crystal & space group & case & method & remark & result \\
\hline
Cu$_6$Si$_2$O$_7$ & #13 & - & evGW0@r2SCAN & - & calculated minimum direct band gap 1.569 eV \\
Al7As4Sb3 & R3 & +0.8% uniaxial strain along [0001] & DD-RSH-CAM & - & calculated minimum direct band gap 2.388 eV \\
H$_4$GeNCl$_3$ & #146 & - & rev-vdW-DF2 & doubtful: it relaxed to a cell whose proportions differ from the given one's by over 8% & calculated minimum direct band gap 2.040 eV \\
RaAg2SiS4 & I222 & - & HSE06 & - & calculated minimum direct band gap 2.582 eV; reciprocal of the direction-averaged inverse hole effective mass 0.472 m_0 \\
M'-LuTaO$_4$ & - & - & HSE06 & - & calculated minimum direct band gap 6.025 eV; median of the energy distribution of optical transitions 10.64 eV \\
calcium tungsten oxide (CaWO$_4$) & #166 & on the lattice of CaUO4 & PBEsol+SOC & - & calculated minimum direct band gap 1.839 eV \\
K2S5 & C2/m & - & r2SCANh & - & calculated minimum direct band gap 2.517 eV \\
Zr$_3$Si$_5$C$_8$ & #156 & - & HSE06 & - & calculated minimum direct band gap 1.445 eV \\